r²SCAN+rVV10 run on α-V2O5 finished: cohesive energy = 5.94 eV atom⁻¹ [experimental value: cohesive energy 5.56 eV per atom]
DFT-r2SCAN run on half-Heusler TiNiSn finished: cohesive energy = 4.75 eV atom⁻¹
r²SCAN+rVV10 run on L21 Ru2VGe finished: cohesive energy = 6.03 eV atom⁻¹
DFT-r2SCAN run on Ba3GeS5 in Pnma finished: cohesive energy = 4.61 eV atom⁻¹
RPA run on TiCl4 in P21/c, on the r2SCAN+rVV10 structure finished: cohesive energy = 3.53 eV atom⁻¹
r²SCAN+rVV10 run on TiOCl in Pmmn finished: cohesive energy = 5.70 eV atom⁻¹
r²SCAN+rVV10 run on half-Heusler TiPtSn in F-43m finished: cohesive energy = 5.77 eV atom⁻¹
DFT-r2SCAN run on kagome-staircase Ni3V2O8 finished: cohesive energy = 5.51 eV atom⁻¹
DFT-r2SCAN run on chalcopyrite AgGaSe2 in I-42d finished: cohesive energy = 3.23 eV atom⁻¹ [experimental value: cohesive energy 3.651 eV per atom (mass spectrometry)]
r²SCAN+rVV10 run on Bi12GeO20 in I23 finished: cohesive energy = 4.20 eV atom⁻¹
r²SCAN+rVV10 run on argyrodite Ag8GeS6 finished: cohesive energy = 3.41 eV atom⁻¹
DFT-r2SCAN run on K2O2 in Cmce finished: cohesive energy = 3.02 eV atom⁻¹
DFT-r2SCAN run on magnesite (MgCO3) in R-3c finished: cohesive energy = 5.78 eV atom⁻¹ [experimental value: cohesive energy 2707.7 kJ/mol (enthalpy of atomisation at 298 K)]
diffusion Monte Carlo run on monoclinic Ga2O3, on the r2SCAN structure finished: cohesive energy = 5.20 eV atom⁻¹ [experimental value: cohesive energy 4.9031 eV per atom (β, monoclinic, 0 K)]
diffusion Monte Carlo run on LBO (LiB3O5) in Pna21, on the r2SCAN structure finished: cohesive energy = 6.41 eV atom⁻¹
DFT-r2SCAN run on LiInS2 in Pna21 finished: cohesive energy = 3.61 eV atom⁻¹